DFT results

zinc-blende SiGe, vacancy–B defect pair (V<sub>Si</sub>–B<sub>Si</sub>), an ordered alloy, charge 0, spin 1/2, about Cs symmetry, nucleus: Ge with 3 Si at 2.41 to 2.46 Å, 3.7 Å from the atom with the most spin, mean of 2 alike by HSE06 (remark: rough, as it's sensitive to the k-mesh; the isotropic part lacks core polarization) → isotropic ⁷³Ge hyperfine coupling a -35.2 MHz, axial ⁷³Ge hyperfine coupling b (A∥ = a + 2b) -2.78 MHz